DFT results

ordered TaHfGe0.5Si0.5 in P4mm
functional: r2SCAN meta-GGA
ρ: 12.87 g/cm3
mean nearest-neighbour distance: 2.635 angstrom
a-axis lattice constant: 3.783 angstrom
c-axis lattice parameter: 7.386 angstrom
average distance from the Hf site to its 8 nearest neighbors: 2.733 angstrom

ZrCu2Hg in Fm-3m
functional: r2SCAN meta-GGA
ρ: 10.89 g/cm3
mean nearest-neighbour distance: 2.748 angstrom
a-axis lattice constant: 6.345 angstrom
average distance from the Hg site to its 8 nearest neighbors: 2.748 angstrom

Au2CaSiS4 in Pmn2_1
functional: r2SCAN meta-GGA
ρ: 5.209 g/cm3
mean nearest-neighbour distance: 2.256 angstrom
a-axis lattice constant: 8.155 angstrom
b-axis lattice constant: 6.933 angstrom
c-axis lattice parameter: 6.657 angstrom
average distance from the Ca site to its 4 nearest neighbors: 2.801 angstrom

T-yttrium niobate
functional: HSE06 hybrid DFT
ρ: 5.526 g/cm3
mean nearest-neighbour distance: 1.941 angstrom
a-axis lattice constant: 5.187 angstrom
c-axis lattice parameter: 10.98 angstrom
average distance from the Y site to its 8 nearest neighbors: 2.356 angstrom
lab value: density = 5.7 g/cm³ (fergusonite, tetragonal, natural mineral), a = 5.16, c = 10.91 Å (scheelite)

CuIr3 in Cmmm
functional: r2SCAN meta-GGA
ρ: 19.34 g/cm3
mean nearest-neighbour distance: 2.668 angstrom
a-axis lattice constant: 5.337 angstrom
b-axis lattice constant: 7.685 angstrom
c-axis lattice parameter: 2.681 angstrom
average distance from the Cu site to its 12 nearest neighbors: 2.689 angstrom

TaTiGe2Si2 in C2/m
functional: r2SCAN meta-GGA
ρ: 7.811 g/cm3
mean nearest-neighbour distance: 2.696 angstrom
a-axis lattice constant: 8.909 angstrom
b-axis lattice constant: 3.320 angstrom
c-axis lattice parameter: 6.643 angstrom
conventional unit cell angle β: 111.4 deg

LaYCu2Ga2 in P-3m1
functional: r2SCAN meta-GGA
ρ: 6.616 g/cm3
mean nearest-neighbour distance: 2.731 angstrom
a-axis lattice constant: 4.384 angstrom
c-axis lattice parameter: 7.455 angstrom
average distance from the Ga site to its 3 nearest neighbors: 2.532 angstrom

ordered Nb0.4Ta0.6 in C2/m
functional: r2SCAN meta-GGA
ρ: 13.41 g/cm3
mean nearest-neighbour distance: 2.839 angstrom
a-axis lattice constant: 13.63 angstrom
b-axis lattice constant: 4.664 angstrom
c-axis lattice parameter: 2.868 angstrom
conventional unit cell angle β: 98.28 deg

MnZn3Se4 in P-42m
functional: r2SCAN meta-GGA
ρ: 5.038 g/cm3
mean nearest-neighbour distance: 2.469 angstrom
a-axis lattice constant: 5.718 angstrom
c-axis lattice parameter: 5.715 angstrom
average distance from the Zn site to its 4 nearest neighbors: 2.462 angstrom

ordered Cd2PtIn0.5Al0.5 in P-6m2
functional: r2SCAN meta-GGA
ρ: 10.49 g/cm3
mean nearest-neighbour distance: 2.734 angstrom
a-axis lattice constant: 4.521 angstrom
c-axis lattice parameter: 8.780 angstrom
average distance from the Cd site to its 11 nearest neighbors: 2.988 angstrom

Sn3SbO4F3 in R3
functional: r2SCAN meta-GGA
ρ: 5.047 g/cm3
mean nearest-neighbour distance: 2.009 angstrom
a-axis lattice constant: 13.19 angstrom
c-axis lattice parameter: 3.925 angstrom
average distance from the Sb site to its 4 nearest neighbors: 1.923 angstrom

Zr4Cu3In in P4/mmm
functional: DFT (PBEsol)
ρ: 7.843 g/cm3
mean nearest-neighbour distance: 2.853 angstrom
a-axis lattice constant: 4.219 angstrom
c-axis lattice parameter: 7.974 angstrom
average distance from the Cu site to its 12 nearest neighbors: 2.909 angstrom